| Crystal | Space group | Case | Functional | Remark | Result |
|---|---|---|---|---|---|
| rhombohedral C2SiTi | R3m | (0001)-plane biaxial strain: +1.5%, cell clamped out of plane | GGA-PBEsol | - | E_strained − E_unstrained 7.152 meV per atom; avg. in-plane stress (+ = tension) 6.471 GPa |
| AsIIr | - | 2D form, both in-plane lattice constants changed by +3% | PET-OMat-S (machine-learned potential) | - | E_strained − E_unstrained 16.29 meV per atom; average in-plane stress (tensile positive) 1.887 N/m |
| hexagonal MoNbS4 (molybdenum niobium sulfide) | P-6m2 | in the unit cell of MoReS4 | r²SCAN | - | electronic DOS in a window of about ±0.2 eV centered on the Fermi energy 0.394 states/eV per atom |
| tetragonal HfCoNiSi2 (hafnium cobalt nickel silicide) | I-4m2 | +0.75% biaxial strain parallel to (100) | LDA | - | net magnetic moment μ 0.00 μB per atom |
| WS2 | P63/mmc | +1.2% biaxial strain in the (0001) plane | GFN1-xTB (tight binding) | - | E_strained − E_unstrained 3.561 meV per atom; avg. in-plane stress (+ = tension) 2.730 GPa |
| rhombohedral AuInSeTe | R3m | - | GGA-PBEsol | - | V/N 29.6 Å3/atom |
| GeP | - | sheet, +1.5% biaxial strain in its plane | r²SCAN+D3(BJ) | - | electron affinity (EA) 3.97 eV |
| CsTlF3 | Fm-3m | +0.8% biaxial strain in the (110) plane | GGA-PBE | - | E_strained − E_unstrained 0.053 meV per atom; avg. in-plane stress (+ = tension) 0.295 GPa |
| hexagonal tungsten mononitride (WN) | P63/mmc | - | vdW-DF-cx | - | electronic DOS in a window of about ±0.2 eV centered on the Fermi energy 0.662 states/eV per atom; ⟨vF⟩ 4.408 10⁵ m/s; energy relative to wurtzite 150.4 meV per atom |
| tetragonal Al2AsP | P-4m2 | +4.5% shear, axes [100] and [001] | WC | - | E_strained − E_unstrained 7.534 meV per atom; shear stress 2.478 GPa |
| trigonal Co-Pd-Cu-Sn compound CoPd3Cu2Sn6 | P-3m1 | -2% uniaxial deformation along [0001] | GGA-PBEsol | doubtful: the average over energy may be far from the value at the Fermi level itself, and can even change the other way | electronic DOS in a window of about ±0.4 eV centered on the Fermi energy 0.499 states/eV per atom |
| BeY2As2Te | P-6m2 | - | PW91 | - | V/N 29.6 Å3/atom |